Computed values

We ran DFT (PBEsol) on ErSi2 (space group P6/mmm) (-3% biaxial strain in the (0001) plane) (remark: doubtful) and found that its magnetic moment is 0.8 μ_B/atom.
When an isolated sheet of RuIrCl6 (-1% uniaxial strain along a shortest lattice vector) is calculated with DFT (PBEsol), the magnetic moment is 0.1 μ_B/atom.
When AlCo (space group R-3m) (spins ferromagnetic) is calculated with DFT-LDA, the magnetic moment is 0.3 μ_B/atom.
We ran rVV10 on MoHfN2F2 (space group P-4m2) (on the lattice of HfZrN2F2) and found that its magnetic moment is 0.3 μ_B/atom.
When VHfO4 (space group Cmmm) (at 8 GPa) is calculated with DFT (PBE), the magnetic moment is 0.2 μ_B/atom.
When GdN (space group Fm-3m) (at 12 GPa) is calculated with PBEsol+U, the magnetic moment is 3.5 μ_B/atom. Measurements on GdN (Fm-3m) at ambient pressure find a saturation moment per atom of 3.3 μB (0 K).
We ran AM05+U on Ti2PbEuO6 (space group I-42m) (on the lattice of BaEuTi2O6) and found that its magnetic moment is 0.7 μ_B/atom.
When Ti2FeKF11 (space group C2/m) is calculated with PBE+U, the magnetic moment is 0.3 μ_B/atom.
We ran DFT (PBEsol) on Pd9Pt2Mn (space group P-3m1) (on the lattice of MnPt2Ni9) and found that its magnetic moment is 0.3 μ_B/atom.
When Fe2PtPd (space group Pmmm) is calculated with DFT (PBE), the magnetic moment is 1.6 μ_B/atom.
We ran DFT (PBEsol) on CdMnSSe (space group R3m) (+2% biaxial strain in the (0001) plane) and found that its magnetic moment is 0.0 μ_B/atom.
We ran PBE+U on V7SrO12 (space group R-3) and found that its magnetic moment is 0.7 μ_B/atom.
When CrTiN2 (space group P4/mmm) (on the lattice of TiMoN2) is calculated with DFT (PBE), the magnetic moment is 0.6 μ_B/atom.
When Ni5Mg2B2Ge (space group P4/mbm) is calculated with DFT (PBE), the magnetic moment is 0.0 μ_B/atom.
We ran DFT (PBE) on WHfV2O8 (space group Cmmm) and found that its magnetic moment is 0.3 μ_B/atom.
We ran DFT (PBE) on Cr4S3Se3 (space group R3) (-0.8% uniaxial strain along [0001]) and found that its magnetic moment is 0.0 μ_B/atom.
We ran DFT (PBE) on MnS (space group P6_3/mmc) (at 2 GPa) and found that its magnetic moment is 1.1 μ_B/atom.
When AlFeBi2O6 (space group R3) (+2.4% biaxial strain in the (11-20) plane) is calculated with AM05, the magnetic moment is 0.5 μ_B/atom.
We ran PBE+U on MnCuCs2F6 (space group R3m) and found that its magnetic moment is 0.1 μ_B/atom.
When CoPtFeMn (space group P4mm) (+2.4% biaxial strain in the (100) plane, other dimensions held) is calculated with DFT (PBEsol) (remark: doubtful), the magnetic moment is 0.0 μ_B/atom.
When VSi5C6 (space group P3m1) (spins ferromagnetic) is calculated with DFT (PBEsol), the magnetic moment is 0.0 μ_B/atom.
When CrRuSr4O8 (space group Cmmm) is calculated with PBE+U, the magnetic moment is 0.0 μ_B/atom.
When BaMn2Ge2O7 (space group Cmcm) is calculated with PBE+U, the magnetic moment is 0.0 μ_B/atom.
When CrPdO2 (space group C2/m) (-3% uniaxial strain along [010]) is calculated with r2SCAN meta-GGA, the magnetic moment is 0.0 μ_B/atom.